H/Si(100)-(2×1) at one H per dimer atom, reaction SiMe3(NMe2) → SiMe3* + NMe2* (opening one of the surface's Si-Si bonds; SiMe3(NMe2) = (dimethylamino)trimethylsilane), lateral cell area: 1.18 nm²; r²SCAN+rVV10; Si-Si separation at the saddle point (bond formed in the reaction): 2.64 Å; N–Si separation at the saddle point for the bond that forms: 1.85 Å; Si–N separation at the saddle point for the bond that breaks: 2.30 Å; interatomic Si–Si distance at the TS for a bond that breaks: 3.63 Å; lower limit of the transition-state imaginary frequency: 118 cm^-1